{"compound": "one Mo atom replacing one Al atom 5.3 Å under the Al-terminated (110) face of Al3Ta", "method": "rev-vdW-DF2", "remark": "this method missed its lab check on pure metals", "substitution energy of Mo for Al relative to bulk Mo and bulk Al [eV]": 1.61}
{"compound": "C substituting for one Al atom in the outermost atomic layer of Al-terminated RuAl(100)", "system": "structural relaxation displaces carbon from the site", "method": "rev-vdW-DF2", "remark": "this method missed its lab check on pure metals", "ΔEf(C_Al) vs. CH4(g) − 2 H2(g) and solid Al [eV]": 2.74, "energy of segregation from the corresponding site 5.8 Å deep to this site (negative if favorable) [eV]": -2.07}
{"compound": "one B atom replacing one Al atom 5.4 Å under the Al-terminated (110) face of Al3Ti", "method": "rev-vdW-DF2", "remark": "this method missed its lab check on pure metals", "formation energy of substitutional B at the Al site relative to BH3(g) − 3/2 H2(g) and Al(s) [eV]": 0.88}
{"compound": "Sb occupying a single Al vacancy 5.5 Å below the γ-TiAl(110) surface with Al termination", "system": "indices in the basis of the four-atom cell's lattice vectors", "method": "BEEF-vdW on rescaled rev-vdW-DF2 geometries", "remark": "the same calculation in rev-vdW-DF2 missed its lab check on pure metals", "formation energy of substitutional Sb at the Al site relative to SbH3(g) − 3/2 H2(g) and Al(s) [eV]": -0.93}
{"compound": "Ta in place of one Rh atom in the top plane of the Rh(100) surface", "method": "r2SCAN+rVV10 on rescaled rev-vdW-DF2 geometries", "remark": "the same calculation in rev-vdW-DF2 missed its lab check on pure metals", "substitution energy of Ta for Rh relative to bulk Ta and bulk Rh [eV]": -1.53, "energy of segregation from the corresponding site 3.7 Å deep to this site (negative if favorable) [eV]": 0.42}
{"compound": "Hf_Nb in Nb(110) (site depth 2.2 Å)", "method": "BEEF-vdW on rescaled rev-vdW-DF2 geometries", "remark": "the same calculation in rev-vdW-DF2 missed its lab check on pure metals", "substitution energy of Hf for Nb relative to bulk Hf and bulk Nb [eV]": 0.24, "energy of segregation from the corresponding site 4.6 Å deep to this site (negative if favorable) [eV]": 0.01}
{"compound": "C_Ir in Ir(111) (site depth 2.2 Å)", "system": "structural relaxation displaces carbon from the site", "method": "BEEF-vdW on rescaled rev-vdW-DF2 geometries", "remark": "the same calculation in rev-vdW-DF2 missed its lab check on pure metals", "ΔEf(C_Ir) vs. CH4(g) − 2 H2(g) and solid Ir [eV]": 3.55, "energy of segregation from the corresponding site 4.4 Å deep to this site (negative if favorable) [eV]": -0.97}
{"compound": "H in place of one Mo atom 5.0 Å below the Si-terminated tetragonal MoSi2(112) surface", "system": "H sits at the side of the vacancy, whose formation is included", "method": "RPBE on rescaled rev-vdW-DF2 geometries", "remark": "the same calculation in rev-vdW-DF2 missed its lab check on pure metals", "substitution energy (H taken from gaseous ½ H2, Mo returned to solid Mo) [eV]": 3.95}